{"formula": "Ag2AuF", "sg": "R3m", "xc": "DFT (r2SCAN)", "remark": "−0.71 eV on another face", "r2SCAN-calculated adsorption energy E_ads for H2O [eV]": -0.92}
{"formula": "Rb2Lu2Ti3O10 (rubidium lutetium titanium oxide)", "sg": "P21/c, no. 14", "case": "(100) slab", "xc": "DFT (r2SCAN)", "r2SCAN-calculated adsorption energy E_ads for H2O [eV]": -0.72}
{"formula": "FeCo3B4 (iron cobalt boride)", "sg": "Pm, no. 6", "case": "(210) slab, slab: large", "xc": "DFT (r2SCAN)", "r2SCAN-calculated adsorption energy E_ads for H2O [eV]": -0.66, "r2SCAN-calculated adsorption energy E_ads for NH3 [eV]": -1.05, "H2O adsorption energy minus NH3 adsorption energy with the r2SCAN meta-GGA functional [eV]": 0.39}
{"formula": "AlTiTe3Cl", "sg": "P-3m1", "case": "(0001) surface", "xc": "DFT (r2SCAN)", "r2SCAN-calculated adsorption energy E_ads for H2O [eV]": -0.46}
{"formula": "Rh3AgSn2", "sg": "P-3m1", "case": "slab: large", "xc": "DFT (r2SCAN)", "r2SCAN-calculated adsorption energy E_ads for H2O [eV]": -0.42, "r2SCAN-calculated adsorption energy E_ads for NH3 [eV]": -0.65, "H2O adsorption energy minus NH3 adsorption energy with the r2SCAN meta-GGA functional [eV]": 0.23}
{"formula": "IrPd12Pt12Cu7", "sg": "P4/mmm", "case": "(111) surface", "xc": "DFT (r2SCAN)", "r2SCAN-calculated adsorption energy E_ads for H2O [eV]": -0.76, "r2SCAN-calculated adsorption energy E_ads for NH3 [eV]": -1.57, "H2O adsorption energy minus NH3 adsorption energy with the r2SCAN meta-GGA functional [eV]": 0.81}
{"formula": "Cu16O7N", "sg": "I-43m, no. 217", "case": "(110) slab, slab: large", "xc": "DFT (r2SCAN)", "r2SCAN-calculated adsorption energy E_ads for H2O [eV]": -0.71, "r2SCAN-calculated adsorption energy E_ads for NH3 [eV]": -1.10, "H2O adsorption energy minus NH3 adsorption energy with the r2SCAN meta-GGA functional [eV]": 0.39}
{"formula": "Cu31O16 (copper oxide)", "sg": "R-3m, no. 166", "case": "(0001) slab, slab: large", "xc": "DFT (r2SCAN)", "r2SCAN-calculated adsorption energy E_ads for H2O [eV]": -1.09, "r2SCAN-calculated adsorption energy E_ads for NH3 [eV]": -1.70, "H2O adsorption energy minus NH3 adsorption energy with the r2SCAN meta-GGA functional [eV]": 0.61}
{"formula": "Co16Si7BP8", "sg": "P1, no. 1", "case": "(210) slab, slab: large", "xc": "DFT (r2SCAN)", "r2SCAN-calculated adsorption energy E_ads for H2O [eV]": -0.71, "r2SCAN-calculated adsorption energy E_ads for NH3 [eV]": -1.32, "H2O adsorption energy minus NH3 adsorption energy with the r2SCAN meta-GGA functional [eV]": 0.61}
{"formula": "La2Ag2Sn3 intermetallic", "sg": "Cmcm, no. 63", "case": "(112) slab", "xc": "DFT (r2SCAN)", "r2SCAN-calculated adsorption energy E_ads for H2O [eV]": -0.86, "r2SCAN-calculated adsorption energy E_ads for NH3 [eV]": -0.98, "H2O adsorption energy minus NH3 adsorption energy with the r2SCAN meta-GGA functional [eV]": 0.13}
{"formula": "PbCu5Pt2O12", "sg": "Pn-3", "case": "(110) surface, slab: large", "xc": "DFT (r2SCAN)", "r2SCAN-calculated adsorption energy E_ads for H2O [eV]": -1.24, "r2SCAN-calculated adsorption energy E_ads for NH3 [eV]": -2.04, "H2O adsorption energy minus NH3 adsorption energy with the r2SCAN meta-GGA functional [eV]": 0.80}
{"formula": "Mo6Os", "sg": "C2/m", "case": "(001) surface, slab: large", "xc": "DFT (r2SCAN)", "r2SCAN-calculated adsorption energy E_ads for H2O [eV]": -0.51, "r2SCAN-calculated adsorption energy E_ads for NH3 [eV]": -0.96, "H2O adsorption energy minus NH3 adsorption energy with the r2SCAN meta-GGA functional [eV]": 0.46}